First-principles data

We ran DFT (LDA) on the neutral point defect Hf_Nb (next to 4 C and 2 N) in Hf4Nb2C3N3 in No. 10 (24-atom cell) and found that its D(E) averaged from about 0.4 eV below to about 0.4 eV above EF is 0.289 states/eV per atom.